Simulation summary

[RPBE] S-for-Al substitution at the Σ5 (310)[001] symmetric tilt grain boundary in IrAl of CsCl type, one solute atom per 0.85 nm² (remark: not checked against measurements; the solute relaxes over 1 Å off that site): segregation energy from a substitutional site in bulk IrAl (negative if bound) (most stable site) = -2.05 eV